Simulation summary

amorphous HfO2 with 6.7 OH per nm², reaction MoCl5 → MoCl4* + Cl* at a full inhibitor layer of bis(dimethylamino)dimethylsilane (bound by SiMe2(NMe2)2 + H* → SiC4H12N* + C2H7N; 1.7 per nm²), 1.19 nm² cell, gas at 10 Pa by transition-state theory on HSE06-D3(BJ)//r²SCAN+rVV10 (remark: not checked against measurements; a higher saddle may lie on the way; an unconfirmed saddle; its electronic state is in doubt; one patch of a glass that a learned potential made; with estimated vibrations) → k_B T² d ln k/dT for the reaction from the adsorbed state at 400 °C 0.32 eV, log10(k/s⁻¹) from the adsorbed state at 400 °C 8.8, log₁₀ of the forward reaction rate per surface site (s⁻¹) at 400 °C, back reaction ignored 2.0
clean Cu(111) surface, reaction Hf(NO3)4 → HfN4O12* (with its ring open) at a full inhibitor layer of aniline (bound by aniline → C6H6N* + ½ H2; 5.4 per nm²), 1.48 nm² periodic slab, gas held at 10 Pa by transition-state theory on r²SCAN+rVV10 (remark: not checked against measurements; a surface atom is drawn up, over an unknown barrier; an unconfirmed saddle; its electronic state is in doubt; with estimated vibrations) → k_B T² d ln k/dT for the reaction from the adsorbed state at 250 °C 1.42 eV, log10 of the first-order pre-exponential factor for reaction of the adsorbed species in s⁻¹ at 250 °C 13.0, log10(k/s⁻¹) from the adsorbed state at 250 °C -0.7, base-10 logarithm of the reverse rate coefficient in s⁻¹ at 250 °C 3.9, log₁₀ of the forward reaction rate per surface site (s⁻¹) at 250 °C, back reaction ignored -10.7
bare TiN(100), reaction [C4H7O]* + Ru(tmm)(CO)3 → [C4H7O]Ru(tmm)(CO)2* + CO (Ru(tmm)(CO)3 = tricarbonyl(trimethylenemethane)ruthenium) at a full inhibitor layer of butanal (bound by butanal → C4H7O* + ½ H2; 5.6 per nm²), less one molecule per cell,, 1.78 nm² cell, gas at 10 Pa by transition-state theory on r²SCAN+rVV10 (remark: not checked against measurements; from a constrained structure, not a true saddle; with estimated vibrations) → k_B T² d ln k/dT for the reaction from the adsorbed state at 250 °C 2.26 eV, log10 of the first-order pre-exponential factor for reaction of the adsorbed species in s⁻¹ at 250 °C 11.3, log10(k/s⁻¹) from the adsorbed state at 250 °C -10.5, log10 of the reaction probability at 250 °C -23.5
a-Si3N4 with 4.3 NH2/nm² and 4.3 NH/nm², reaction FC6H4NH2 → C6H5FN* + H* (by N-H scission, opening one of the surface's Si-N bonds), 1.16 nm² periodic slab, gas held at 10 Pa by transition-state theory on r²SCAN+rVV10 (remark: this method missed its lab check on sticking probabilities; a lower path may exist; its edge-sharing tetrahedra may be unusually reactive; one patch of a glass that a learned potential made; the adsorbed and transition states count from slightly different forms of the surface; the slab has a lower form) → k_B T² d ln k/dT for the reaction from the adsorbed state at 250 °C 1.45 eV, log10 of the first-order pre-exponential factor for reaction of the adsorbed species in s⁻¹ at 250 °C 12.1, log10(k/s⁻¹) from the adsorbed state at 250 °C -1.9, log₁₀ of the forward reaction rate per surface site (s⁻¹) at 250 °C, back reaction ignored -7.5